r2SCAN predicts that TbFe2B2 (I4/mmm) has a C11 of 191 GPa, a C12 of 163 GPa, a C13 of 87.9 GPa, a C33 of 189 GPa, a C44 of 109 GPa and a C66 of 155 GPa. r2SCAN predicts that Y₂NiIr (P2₁/m, no. 11) has a modulus of rigidity (G) of 34.7 GPa, a Young's modulus E of 92.8 GPa, a transverse contraction ratio of 0.34, a crystal density of 8.54 g/cm³, a bulk modulus B of 94.0 GPa and a universal anisotropic index of 0.52. r2SCAN gives YZr₄N₄ (I4/m, no. 87) an electric field gradient Vzz at N of 0.31 ×10²¹ V/m², a nitrogen electric field gradient (EFG) asymmetry parameter of 0.52, an absolute value of eQV_zz/h at the nitrogen nucleus of 0.155 MHz and a max. NQR freq. (N) of 0.137 MHz. r2SCAN+rVV10 predicts that Sr6SbSe4 (Cmcm) has an interstitial electron count per f.u. of 0.32. r2SCAN predicts that SrCaSn(PO₄)₂ (P2₁/m, no. 11) has an average QTAIM charge of Sr of 1.71 e, an average QTAIM charge of Ca of 1.65 e, an average QTAIM charge of Sn of 1.43 e, an average QTAIM charge of P of 3.85 e and an average QTAIM charge of O of -1.56 e. r2SCAN predicts that Hf2As (Pnma) has an interband part of Im ε(ω) at a photon energy of 3 eV of 14 and an interband part of Im ε(ω) at a photon energy of 5 eV of 11. r2SCAN+rVV10 shifted to the HSE06 gap gives Pb(HF)₂(AsF₆)₂ (P-1, no. 2) a n (λ = 589 nm, E at 8° to c) of 1.46, a refractive index for 589 nm light polarised at an angle of 26° to the a-axis of 1.46 and a refractive index at 589 nm in a direction 43° from the b axis of 1.48. r2SCAN predicts that BaSn₅ (Immm, no. 71) has a real part of the dielectric function at 633 nm of -16 and an imaginary part of the dielectric function at 633 nm of 21. r2SCAN+rVV10 predicts that La₄GeP₂S (P2/m, no. 10) has a 5d-projected electron count per La site in the occupied bands of 2.0, a 4f-projected electron count per La site in the occupied bands of 0.2, a normalized first moment of the occupied La 4f projected density of states about EF of -1.62 eV, a 4s-projected electron count per Ge site in the occupied bands of 1.4, a normalized first moment of the occupied Ge 4s projected density of states about EF of -7.18 eV and a 4p-projected electron count per Ge site in the occupied bands of 3.1. r2SCAN+rVV10 shifted to the HSE06 gap gives C₁₀H₁₆N₂O₄ (P2₁, no. 4) a direct optical absorption onset E_onset at 1 μm⁻¹ of 5.52 eV, a theoretical E_onset − Eg of 0.84 eV, a direct optical absorption onset E_onset at 10 μm⁻¹ of 5.63 eV, a direct-transition absorption coefficient α(589 nm) of 0.00 per μm and a η_max of an ideal 0.5 μm thick solar cell (direct transitions only) of 0.0 %. HSE06 predicts that C6H18Mn2O16 (P-1) has a theoretical smallest direct band-gap energy Eg,dir of 5.00 eV. r2SCAN+rVV10 shifted to the HSE06 gap gives Nb₃SeI₆Br (P3m1, no. 156) a theoretical E_onset − Eg of 0.10 eV, a direct optical absorption onset E_onset at 10 μm⁻¹ of 1.65 eV, a direct-transition absorption coefficient α(589 nm) of 11 per μm and a η_max of an ideal 0.5 μm thick solar cell (direct transitions only) of 30.8 %.